First-principles data

At the LDA level, a (001)-cut slab of AuGa (~9 Å thick, outermost Ga replaced by La) shows a WF of 3.89 eV.
According to LDA, a (111) film of CoSi2 (about 12 Å thick, with Ta for the outermost Si) has a WF of 3.97 eV.